{"formula": "CaWO₄", "sg": "I4₁/amd", "case": "N_O center, on 1 of 24 sublattice sites", "xc": "r2SCAN0", "calculated gap between filled and empty levels [eV]": 3.448, "net spin moment of the cell [μB]": 1}
{"formula": "Pb4Sn3S7", "sg": "Cm", "xc": "HSE06", "calculated widest gap near the Fermi level [eV]": 0.265, "calculated gap between filled and empty levels [eV]": 0.265}
{"formula": "Au₅Zn₂Al₂", "sg": "C2/m", "case": "(001) face, d_slab = 5.2 Å", "xc": "PET-OMAD-S (machine-learned potential)", "surface energy [J/m2]": 0.7}
{"formula": "Ge₄Si", "sg": "C2/m", "case": "Ge_Si⁰ center, 30-atom supercell, Si-rich conditions", "xc": "optB88-vdW", "defect formation energy [eV]": -0.1}